Computed values

a-Si$_3$N$_4$ with 4.3 NH$_2$/nm² and 4.3 NH/nm², reaction N-H* + HfCp(NMe2)3 → N-Hf(C5H5)(NMe2)2* + HNMe2 (HfCp(NMe2)3 = (cyclopentadienyl)tris(dimethylamido)hafnium) at a full inhibitor layer of benzotriazole (bound by benzotriazole + NH2* → C6H4N3* + NH3; 3.4 per nm²), less one molecule per cell,, 1.16 nm² periodic slab, gas held at 10 Pa by transition-state theory on ωB97M-V//r2SCAN+rVV10 (remark: not checked against measurements; its edge-sharing tetrahedra may be unusually reactive; one patch of a glass that a learned potential made; the slab has a lower form; with estimated vibrations) → Arrhenius activation energy of the reaction from the adsorbed state (250 °C) 1.61 eV, log10 of the rate constant of the reaction from the adsorbed state in s⁻¹ (250 °C) -6.5, log10 of the reverse rate constant in s⁻¹ (250 °C) 8.3, log10 of the reaction probability per collision (250 °C) -15.1
a-HfO$_2$ (6.7 OH/nm²), reaction O-H* + Hf(MeCp)2Me(OMe) → O-Hf(MeCp)2Me* + MeOH (Hf(MeCp)2Me(OMe) = methoxo(methyl)bis(methylcyclopentadienyl)hafnium), 1.19 nm² periodic slab, gas held at 10 Pa by transition-state theory on r2SCAN+rVV10 (remark: this method missed its lab check on sticking probabilities; a lower path may exist; one patch of a glass that a learned potential made) → Arrhenius activation energy of the reaction from the adsorbed state (250 °C) 0.87 eV, log10 of the prefactor of the reaction from the adsorbed state in s⁻¹ (250 °C) 11.4, log10 of the rate constant of the reaction from the adsorbed state in s⁻¹ (250 °C) 3.0, log10 of the reverse rate constant in s⁻¹ (250 °C) 10.6, log10 of the reaction probability per collision (250 °C) -2.6
bare ruthenium(0001), reaction nPrCOOH → C4H7O2* + H* (by C-H scission; nPrCOOH = butanoic acid), 1.01 nm² periodic slab, gas held at 10 Pa by transition-state theory on r2SCAN+rVV10 (remark: this method missed its lab check on sticking probabilities) → Arrhenius activation energy of the reaction from the adsorbed state (250 °C) 0.09 eV, log10 of the prefactor of the reaction from the adsorbed state in s⁻¹ (250 °C) 12.0, log10 of the rate constant of the reaction from the adsorbed state in s⁻¹ (250 °C) 11.2, log10 of the reverse rate constant in s⁻¹ (250 °C) 5.1, log10 of the reaction probability per collision (250 °C) 0.0
bare copper(111), reaction MeSO3H → O3SMe* + H* (by O-H scission; MeSO3H = methanesulfonic acid), 0.88 nm² periodic slab, gas held at 10 Pa by transition-state theory on rev-vdW-DF2//r2SCAN+rVV10 (remark: this method missed its lab check on sticking probabilities) → Arrhenius activation energy of the reaction from the adsorbed state (250 °C) 0.30 eV, log10 of the rate constant of the reaction from the adsorbed state in s⁻¹ (250 °C) 9.8, log10 of the reverse rate constant in s⁻¹ (250 °C) 4.1, log10 of the reaction probability per collision (250 °C) -2.6
W(110)-(2×1)-O (0.5 ML, threefold hollow sites), reaction H2 → H* + H*, 1.13 nm² periodic slab, gas held at 10 Pa by transition-state theory on r2SCAN+rVV10 (remark: this method missed its lab check on barriers; the saddle may be that of another motion; with estimated vibrations) → Arrhenius activation energy of the reaction from the adsorbed state (250 °C) 0.06 eV, log10 of the prefactor of the reaction from the adsorbed state in s⁻¹ (250 °C) 10.4, log10 of the rate constant of the reaction from the adsorbed state in s⁻¹ (250 °C) 9.8, log10 of the reverse rate constant in s⁻¹ (250 °C) 3.2, log10 of the reaction probability per collision (250 °C) -1.9
a-SiO$_2$ (4.1 OH/nm²), reaction O-H* + HfCl4 → O-HfCl3* + HCl at a full inhibitor layer of HCOOH (bound by HCOOH + OH* → CHO2* + H2O; 4.1 per nm²), less one molecule per cell,, 1.45 nm² periodic slab, gas held at 10 Pa by transition-state theory on HSE06-D3(BJ)//r2SCAN+rVV10 (remark: not checked against measurements; one patch of a glass that a learned potential made; the slab has a lower form; with estimated vibrations) → Arrhenius activation energy of the reaction from the adsorbed state (250 °C) 0.69 eV, log10 of the rate constant of the reaction from the adsorbed state in s⁻¹ (250 °C) 6.5, log10 of the reverse rate constant in s⁻¹ (250 °C) 9.9, Arrhenius activation energy of desorption of the gaseous product (250 °C) 0.30 eV, log10 of the rate constant of desorption of the gaseous product in s⁻¹ (250 °C) 12.7, log10 of the reaction probability per collision (250 °C) -1.0
bare cobalt(0001), reaction MoCl5 → MoCl4* + Cl* at a full inhibitor layer of acetic acid (bound by AcOH → C2H3O2* + ½ H2; 6.8 per nm²), 1.47 nm² periodic slab, gas held at 10 Pa by transition-state theory on optB88-vdW//r2SCAN+rVV10 (remark: not checked against measurements; each molecule is taken to wait as the bound ion; from a constrained structure, not a true saddle; the adsorbed precursor is ionized, so this holds only at about one per cell; the inhibitors move aside, over an unknown barrier; with estimated vibrations) → Arrhenius activation energy of the reaction from the adsorbed state (400 °C) 1.83 eV, log10 of the rate constant of the reaction from the adsorbed state in s⁻¹ (400 °C) -1.6, log10 of the forward rate per site in s⁻¹, ignoring the reverse reaction (400 °C) -4.0
hydroxylated monoclinic ZrO$_2$ ($\bar{1}$11) surface with a bridging OH density of 4.5 nm⁻², reaction Zr(NMe2)4 → Zr(NMe2)3* + NMe2* (Zr(NMe2)4 = tetrakis(dimethylamido)zirconium) at a full inhibitor layer of (dimethylamino)trimethylsilane (bound by SiMe3(NMe2) + H* → SiC3H9* + C2H7N; 3.0 per nm²), 1.33 nm² periodic slab, gas held at 10 Pa by transition-state theory on r2SCAN+rVV10 (remark: not checked against measurements; a higher saddle may lie on the way; from a constrained structure, not a true saddle; with estimated vibrations) → Arrhenius activation energy of the reaction from the adsorbed state (250 °C) 3.41 eV, log10 of the prefactor of the reaction from the adsorbed state in s⁻¹ (250 °C) 6.8, log10 of the rate constant of the reaction from the adsorbed state in s⁻¹ (250 °C) -26.0, log10 of the reaction probability per collision (250 °C) -39.2
amorphous Al2O3 with 7.2 OH per nm², reaction Ru(tmm)(CO)3 → Ru(tmm)(CO)2* + CO (Ru(tmm)(CO)3 = tricarbonyl(trimethylenemethane)ruthenium) at a full inhibitor layer of bis(dimethylamino)dimethylsilane (bound by SiMe2(NMe2)2 + H* → SiC4H12N* + C2H7N; 1.8 per nm²), less one molecule per cell,, 1.11 nm² cell, gas at 10 Pa by transition-state theory on rev-vdW-DF2//r2SCAN+rVV10 (remark: not checked against measurements; an unconfirmed saddle; one patch of a glass that a learned potential made; the slab has a lower form; with estimated vibrations) → Arrhenius activation energy of the reaction from the adsorbed state (250 °C) 1.53 eV, log10 of the rate constant of the reaction from the adsorbed state in s⁻¹ (250 °C) -1.4, log10 of the reverse rate constant in s⁻¹ (250 °C) 6.2, log10 of the reaction probability per collision (250 °C) -13.5
a-TiO$_2$ (4.1 OH/nm²), reaction O-H* + Ru(EtCp)(NC4H4) → O-Ru(EtCp)* + pyrrole (Ru(EtCp)(NC4H4) = (ethylcyclopentadienyl)(pyrrolyl)ruthenium), 1.46 nm² periodic slab, gas held at 10 Pa by transition-state theory on HSE06-D3(BJ)//r2SCAN+rVV10 (remark: r2SCAN+rVV10 missed its lab check on sticking probabilities; one patch of a glass that a learned potential made; with estimated vibrations) → Arrhenius activation energy of the reaction from the adsorbed state (250 °C) 1.13 eV, log10 of the rate constant of the reaction from the adsorbed state in s⁻¹ (250 °C) 2.3, log10 of the reverse rate constant in s⁻¹ (250 °C) 6.3, log10 of the reaction probability per collision (250 °C) -0.1
bare tantalum(110), reaction aniline → C6H6N* + H* (by C-H scission), 1.23 nm² periodic slab, gas held at 10 Pa by transition-state theory on r2SCAN+rVV10 (remark: this method missed its lab check on sticking probabilities) → Arrhenius activation energy of the reaction from the adsorbed state (250 °C) 0.43 eV, log10 of the prefactor of the reaction from the adsorbed state in s⁻¹ (250 °C) 12.8, log10 of the rate constant of the reaction from the adsorbed state in s⁻¹ (250 °C) 8.6, log10 of the reverse rate constant in s⁻¹ (250 °C) 1.4, log10 of the reaction probability per collision (250 °C) 0.0
TiN(111) covered by a complete O layer continuing the N sublattice, with H on one third of the O atoms, reaction O-H* + Hf(NO3)4 → O-Hf(NO3)3* + HNO3, 0.93 nm² periodic slab, gas held at 10 Pa by transition-state theory on rev-vdW-DF2//r2SCAN+rVV10 (remark: this method missed its lab check on sticking probabilities; a lower path may exist; includes a rearrangement of the surface) → Arrhenius activation energy of the reaction from the adsorbed state (250 °C) 1.24 eV, log10 of the rate constant of the reaction from the adsorbed state in s⁻¹ (250 °C) 1.8
disordered RuO$_2$/Ru(0001) with 3.8 OH nm⁻², a stand-in for ruthenium's native oxide, reaction O-H* + HfCl4 → O-HfCl3* + HCl at a full inhibitor layer of acetylacetone (enol) (bound by Hacac + OH* → C5H7O2* + H2O; 2.5 per nm²), less one molecule per cell,, 1.57 nm² periodic slab, gas held at 10 Pa by transition-state theory on r2SCAN+rVV10 (remark: not checked against measurements; an unconfirmed saddle; one patch of a glass that a learned potential made; with estimated vibrations) → Arrhenius activation energy of the reaction from the adsorbed state (250 °C) 0.28 eV, log10 of the prefactor of the reaction from the adsorbed state in s⁻¹ (250 °C) 13.1, log10 of the rate constant of the reaction from the adsorbed state in s⁻¹ (250 °C) 10.4, log10 of the reaction probability per collision (250 °C) 0.0
native oxide of molybdenum, modeled as amorphous MoO$_3$ with 4.1 OH per nm², reaction Mo(CO)6 → Mo(CO)5* + CO, 1.46 nm² periodic slab, gas held at 10 Pa by transition-state theory on HSE06-D3(BJ)//r2SCAN+rVV10 (remark: r2SCAN+rVV10 missed its lab check on sticking probabilities; from a constrained structure, not a true saddle; one patch of a glass that a learned potential made; with estimated vibrations) → Arrhenius activation energy of the reaction from the adsorbed state (250 °C) 1.50 eV, log10 of the rate constant of the reaction from the adsorbed state in s⁻¹ (250 °C) -1.7, log10 of the reaction probability per collision (250 °C) -13.2
OH-covered Cu$_2$O(100) (5.6 bridging OH per nm²), a model for native Cu oxide, reaction Ru(EtCp)2 → C14H17Ru* + H* (by C-H scission, and then H2O leaves to the gas; Ru(EtCp)2 = bis(ethylcyclopentadienyl)ruthenium) at a full inhibitor layer of bis(dimethylamino)dimethylsilane (bound by SiMe2(NMe2)2 + H* → SiC4H12N* + C2H7N; 1.4 per nm²), 1.43 nm² periodic slab, gas held at 10 Pa by transition-state theory on r2SCAN+rVV10 (remark: not checked against measurements; with estimated vibrations) → Arrhenius activation energy of the reaction from the adsorbed state (250 °C) 1.45 eV, log10 of the prefactor of the reaction from the adsorbed state in s⁻¹ (250 °C) 13.0, log10 of the rate constant of the reaction from the adsorbed state in s⁻¹ (250 °C) -1.0, log10 of the reverse rate constant in s⁻¹ (250 °C) 10.4, Arrhenius activation energy of desorption of the gaseous product (250 °C) 0.62 eV, log10 of the prefactor of desorption of the gaseous product in s⁻¹ (250 °C) 16.5
hydroxylated wurtzite ZnO(0001), with 5.6 bridging OH per nm², reaction O-H* + Hf(NMe2)4 → O-Hf(NMe2)3* + HNMe2 (Hf(NMe2)4 = tetrakis(dimethylamido)hafnium), 1.08 nm² cell, gas at 10 Pa by transition-state theory on rev-vdW-DF2//r2SCAN+rVV10 (remark: this method missed its lab check on sticking probabilities; crowded by its periodic images; includes a rearrangement of the surface; the polar slab has an unscreened field) → Arrhenius activation energy of the reaction from the adsorbed state (250 °C) 0.31 eV, log10 of the rate constant of the reaction from the adsorbed state in s⁻¹ (250 °C) 9.4
a-Ta$_2$O$_5$ (4.7 OH/nm²), reaction O-H* + HfCl4 → O-HfCl3* + HCl at a full inhibitor layer of bis(dimethylamino)dimethylsilane (bound by SiMe2(NMe2)2 + H* → SiC4H12N* + C2H7N; 3.1 per nm²), 1.27 nm² periodic slab, gas held at 10 Pa by transition-state theory on r2SCAN+rVV10 (remark: not checked against measurements; an unconfirmed saddle; one patch of a glass that a learned potential made; the slab has a lower form; with estimated vibrations) → Arrhenius activation energy of the reaction from the adsorbed state (250 °C) 1.08 eV, log10 of the prefactor of the reaction from the adsorbed state in s⁻¹ (250 °C) 10.8, log10 of the rate constant of the reaction from the adsorbed state in s⁻¹ (250 °C) 0.4, log10 of the reaction probability per collision (250 °C) -13.0
AlN(0001) with 75% of the surface Al atoms bearing NH$_2$ and 25% bearing NH$_3$, reaction Ru(PhEt)(Et-chd) → Ru(PhEt)* + Et-chd (Ru(PhEt)(Et-chd) = (1-ethyl-1,4-cyclohexadiene)(ethylbenzene)ruthenium), 1.00 nm² periodic slab, gas held at 10 Pa by transition-state theory on optB88-vdW//r2SCAN+rVV10 (remark: r2SCAN+rVV10 missed its lab check on sticking probabilities; a lower path may exist; an upper limit; crowded by its periodic images; from a constrained structure, not a true saddle; the polar slab has an unscreened field; with estimated vibrations) → Arrhenius activation energy of the reaction from the adsorbed state (250 °C) 2.16 eV, log10 of the rate constant of the reaction from the adsorbed state in s⁻¹ (250 °C) -10.3
bare molybdenum(110), reaction [C6H5N]H* + GaCl3 → [C6H5N]GaCl2* + HCl at a full inhibitor layer of aniline (bound by aniline → C6H6N* + ½ H2; 2.6 per nm²), 1.54 nm² periodic slab, gas held at 10 Pa by transition-state theory on r2SCAN+rVV10 (remark: not checked against measurements; from a constrained structure, not a true saddle; the true top may be higher; with estimated vibrations) → Arrhenius activation energy of the reaction from the adsorbed state (250 °C) 2.05 eV, log10 of the prefactor of the reaction from the adsorbed state in s⁻¹ (250 °C) 13.1, log10 of the rate constant of the reaction from the adsorbed state in s⁻¹ (250 °C) -6.6, log10 of the reaction probability per collision (250 °C) -9.9
a-WO$_3$ with 4.1 OH/nm² (W native oxide model), reaction Mo(C6H6)2 → Mo(C6H6)* + C6H6, 1.46 nm² periodic slab, gas held at 10 Pa by transition-state theory on optB88-vdW//r2SCAN+rVV10 (remark: r2SCAN+rVV10 missed its lab check on sticking probabilities; a lower path may exist; an electron probably moves on adsorption; an upper limit; from a constrained structure, not a true saddle; may be too low, as electrons probably enter the slab's coarsely sampled conduction band; one patch of a glass that a learned potential made; the adsorbed molecule is an ion; with estimated vibrations) → Arrhenius activation energy of the reaction from the adsorbed state (250 °C) 0.99 eV, log10 of the rate constant of the reaction from the adsorbed state in s⁻¹ (250 °C) 2.8
Si(100)-p(2×2) (bare surface, buckled dimers), reaction SiH3Me → SiH2Me* + H* (SiH3Me = methylsilane), 1.18 nm² periodic slab, gas held at 10 Pa by transition-state theory on rev-vdW-DF2//r2SCAN+rVV10 (remark: this method missed its lab check on sticking probabilities; a lower path may exist) → Arrhenius activation energy of the reaction from the adsorbed state (250 °C) 0.34 eV, log10 of the rate constant of the reaction from the adsorbed state in s⁻¹ (250 °C) 9.0, log10 of the reverse rate constant in s⁻¹ (250 °C) -5.8, log10 of the reaction probability per collision (250 °C) -2.2
wurtzite CoO(0001) with 5.7 bridging OH per nm² (a model of cobalt's native oxide), reaction [C4H9S]* + MoCl5 → Cl* + [C4H9S]MoCl4 at a full inhibitor layer of butanethiol (bound by BuSH + OH* → C4H9S* + H2O; 5.7 per nm²), less one molecule per cell,, 1.40 nm² cell, gas at 10 Pa by transition-state theory on r2SCAN+rVV10 (remark: not checked against measurements; from a constrained structure, not a true saddle; its electronic state is in doubt; the adsorbed precursor is ionized, so this holds only at about one per cell; the top may be a constrained point on the way into the layer; with estimated vibrations) → Arrhenius activation energy of the reaction from the adsorbed state (400 °C) 1.03 eV, log10 of the prefactor of the reaction from the adsorbed state in s⁻¹ (400 °C) 12.2, log10 of the rate constant of the reaction from the adsorbed state in s⁻¹ (400 °C) 4.5